Calculated properties

At the PBEsol ΔSCF on r2SCAN+rVV10 geometries level, a C atom (in C3H9NOZr; bonded to 2 H, N and C) of the adsorbed product of the step (O)2Zr(NEtMe)2* + H2O → (O)2Zr(NEtMe)(OH)* + HNEtMe (earlier: Zr(NEtMe)4 binds at O-H and loses NEtMe as HNEtMe, then the grafted group loses NEtMe as HNEtMe to another O-H) on hydroxylated m-ZrO<sub>2</sub>(-111) slab with 4.5 bridge-bonded OH per nm² of surface (adsorbate coverage of 0.75 per nm²) (remark: its lab check passed, but had no case like this; the product may have lower forms) shows a C 1s binding energy (referenced to the vacuum level of the adsorbate-free surface, calibrated to one measured line) of 290.33 eV.
According to HSE06 ΔSCF on r2SCAN+rVV10 geometries, a C atom (bonded to O and Co, and to O of the surface) of intact adsorbed CoCp(CO)2 on clean monoclinic HfO<sub>2</sub>(-111) slab (adsorbate coverage of 0.76 per nm²) (remark: its lab check passed, but had no case like this; less sure, as electrons probably drifted into a level that the hole pulls down) has a C 1s binding energy (referenced to the vacuum level of the adsorbate-free surface, calibrated to one measured line) of 292.42 eV.
According to RPBE ΔSCF on r2SCAN+rVV10 geometries, a C atom (in C7H9Ru; bonded to H, 2 C and Ru; one of 4 alike) of the adsorbed product of the step Ru(EtCp)2 → Ru(EtCp)* + EtCp* on clean Ir(111) (adsorbate coverage of 0.98 per nm²) (remark: its lab check passed, but had no case like this; the product may have lower forms) has a C 1s binding energy (referenced to the Fermi level, calibrated to one measured line) of 284.40 eV.
According to HSE06 ΔSCF on r2SCAN+rVV10 geometries, a C atom (in C2H5; bonded to 2 H and C, and to Ge of the surface) of reacted GaEt3 (split into C4H10ClGa (with Cl from the slab, on Cl) and C2H5 (on Ge)) on Si<sub>0.5</sub>Ge<sub>0.5</sub>(100)-(2×1):Cl with one Cl per dimer atom (adsorbate coverage of 0.82 per nm²) (remark: its lab check passed, but had no case like this; one random arrangement of the alloy; other products may be lower) has a C 1s binding energy (referenced to the vacuum level of the adsorbate-free surface, calibrated to one measured line) of 289.52 eV.
According to r2SCAN ΔSCF on r2SCAN+rVV10 geometries, a C atom (in C2H5OZn; bonded to 2 H, O and C) of the adsorbed product of the step O-ZnEt* + H2O2 → O-Zn(OEt)* + H2O (earlier: ZnEt2 binds at O-H and loses Et as C2H6) on hydroxylated wurtzite ZnO(0001) (5.6 bridging OH/nm²) (adsorbate coverage of 0.92 per nm²) (remark: its lab check passed, but had no case like this; the slab has an unscreened polarization field; the slab's own field lowers the top's lines by roughly 0.2 eV against the substrate's; the product may have lower forms) has a C 1s binding energy (referenced to the vacuum level of the adsorbate-free surface, calibrated to one measured line) of 289.32 eV.
According to PBEsol ΔSCF on r2SCAN+rVV10 geometries, a C atom (bonded to 2 H, N and C; one of 6 alike) of intact adsorbed Ta(NtBu)(NEt2)3 on Al<sub>2</sub>O<sub>3</sub> (amorphous, 7.2 surface OH per nm²) (adsorbate coverage of 0.45 per nm²) (remark: its lab check passed, but had no case like this; one small patch, and a learned potential made the glass; the surface is metastable, as it has a lower form; at best metastable, as a reacted form is lower) has a C 1s binding energy (referenced to the vacuum level of the adsorbate-free surface, calibrated to one measured line) of 289.96 eV.
According to r2SCAN ΔSCF on r2SCAN+rVV10 geometries, a C atom (in a molecule with no bond to the surface; bonded to 2 H, C and P) of intact adsorbed BuPO3H2 on α-cristobalite SiO<sub>2</sub>(101) slab terminated by 2.4 Me3SiO and 2.4 OH groups per nm² of surface (adsorbate coverage of 0.61 per nm²) (remark: its lab check passed, but had no case like this; one of several forms of this termination) has a C 1s binding energy (referenced to the vacuum level of the adsorbate-free surface, calibrated to one measured line) of 289.96 eV.
At the r2SCAN ΔSCF on r2SCAN+rVV10 geometries level, a C atom (in a molecule with no bond to the surface; bonded to 3 H and O) of intact adsorbed MeOH on a-Si<sub>3</sub>N<sub>4</sub> with 4.3 NH<sub>2</sub>/nm² and 4.3 NH/nm² (adsorbate coverage of 0.86 per nm²) (remark: its lab check passed, but had no case like this; one small patch, and a learned potential made the glass; the surface is metastable, as it has a lower form) shows a C 1s binding energy (referenced to the vacuum level of the adsorbate-free surface, calibrated to one measured line) of 290.62 eV.
According to RPBE ΔSCF on r2SCAN+rVV10 geometries, a C atom (bonded to O and S) of intact adsorbed COS on clean Ru(0001) (adsorbate coverage of 0.99 per nm²) (remark: its lab check passed, but had no case like this; at best metastable, as a reacted form is lower) has a C 1s binding energy (referenced to the Fermi level, calibrated to one measured line) of 286.57 eV.
At the RPBE ΔSCF on r2SCAN+rVV10 geometries level, a C atom (in C2H6Ga; bonded to 3 H and Ga, and to W of the surface) of the adsorbed product of the step GaMe3 → GaMe2* + Me* on bare W(110) (coverage 0.88 per nm²) (remark: its lab check passed, but had no case like this; the product may have lower forms) shows a C 1s binding energy (referenced to the Fermi level, calibrated to one measured line) of 283.46 eV.
According to r2SCAN ΔSCF on r2SCAN+rVV10 geometries, a C atom (bonded to 3 H and O; one of 3 alike) of intact adsorbed SiMe(OMe)3 on bare Cu(111) (coverage 1.14 per nm²) (remark: its lab check passed, but had no case like this) has a C 1s binding energy (referenced to the Fermi level, calibrated to one measured line) of 286.73 eV.
At the PBEsol ΔSCF on r2SCAN+rVV10 geometries level, a C atom (bonded to 3 H, and to Ga of the surface) of intact adsorbed AlMe3 on clean GaN(10-10) slab (adsorbate coverage of 1.01 per nm²) (remark: its lab check passed, but had no case like this; partly dissociated, with a bond stretched by over 18%; at best metastable, as a reacted form is lower) shows a C 1s binding energy (referenced to the vacuum level of the adsorbate-free surface, calibrated to one measured line) of 289.32 eV.
According to r2SCAN ΔSCF on r2SCAN+rVV10 geometries, a C atom (in C5H5Mg; bonded to H, 2 C and Mg; one of 5 alike) of the adsorbed product of the step Ge-H* + MgCp2 → Ge-Mg(C5H5)* + CpH on dimerized Ge(100) (2×1) with a monolayer of H, one on each dimer atom (adsorbate coverage of 0.78 per nm²) (remark: its lab check passed, but had no case like this; the product may have lower forms) has a C 1s binding energy (referenced to the vacuum level of the adsorbate-free surface, calibrated to one measured line) of 289.51 eV.
At the PBEsol ΔSCF on r2SCAN+rVV10 geometries level, a C atom (bonded to F and 2 C; one of 2 alike) of intact adsorbed hexafluorobutadiene on clean GaAs(110) slab (adsorbate coverage of 0.74 per nm²) (remark: its lab check passed, but had no case like this; less sure, as electrons probably drifted into a level that the hole pulls down) shows a C 1s binding energy (referenced to the vacuum level of the adsorbate-free surface, calibrated to one measured line) of 291.86 eV.
According to HSE06 ΔSCF on r2SCAN+rVV10 geometries, a C atom (in C3H10NOSn; bonded to 3 H and N; one of 2 alike) of the adsorbed product of the step O-SnMe(NMe2)2* + H2O → O-SnMe(NMe2)(OH)* + HNMe2 (earlier: SnMe(NMe2)3 binds at O-H and loses NMe2 as HNMe2) on InGaZnO<sub>4</sub> (amorphous, 6.9 surface OH per nm²) (adsorbate coverage of 0.86 per nm²) (remark: its lab check passed, but had no case like this; one small patch, and a learned potential made the glass; the surface is metastable, as it has a lower form; the product may have lower forms) has a C 1s binding energy (referenced to the vacuum level of the adsorbate-free surface, calibrated to one measured line) of 290.73 eV.
At the HSE06 ΔSCF on r2SCAN+rVV10 geometries level, a C atom (in C2F3O2; bonded to 3 F and C) of the adsorbed product of the step OH* + CF3COOH → O2CCF3* + H2O on hydroxylated (111) surface of bixbyite-type In<sub>2</sub>O<sub>3</sub> with a bridging OH coverage of 3.4 nm⁻² (adsorbate coverage of 0.56 per nm²) (remark: its lab check passed, but had no case like this; the product may have lower forms) shows a C 1s binding energy (referenced to the vacuum level of the adsorbate-free surface, calibrated to one measured line) of 297.26 eV.
According to PBEsol ΔSCF on r2SCAN+rVV10 geometries, a C atom (bonded to 3 H and C; one of 3 alike) of intact adsorbed GaEt3 on bare TiO<sub>2</sub> anatase (101) surface (adsorbate coverage of 0.86 per nm²) (remark: its lab check passed, but had no case like this) has a C 1s binding energy (referenced to the vacuum level of the adsorbate-free surface, calibrated to one measured line) of 289.49 eV.
According to r2SCAN ΔSCF on r2SCAN+rVV10 geometries, a C atom (bonded to H and 2 C; one of 3 alike) of intact adsorbed MgCp2 on clean TiN(100) slab (adsorbate coverage of 0.86 per nm²) (remark: its lab check passed, but had no case like this; partly dissociated, with a bond stretched by over 18%) has a C 1s binding energy (referenced to the Fermi level, calibrated to one measured line) of 284.80 eV.
According to HSE06 ΔSCF on r2SCAN+rVV10 geometries, a C atom (bonded to 3 H and N; one of 8 alike) of intact adsorbed Hf(NMe2)4 on pristine (0001) facet of hexagonal-phase La<sub>2</sub>O<sub>3</sub> (adsorbate coverage of 0.83 per nm²) (remark: its lab check passed, but had no case like this; a little less sure, as it converged slowly) has a C 1s binding energy (referenced to the vacuum level of the adsorbate-free surface, calibrated to one measured line) of 290.12 eV.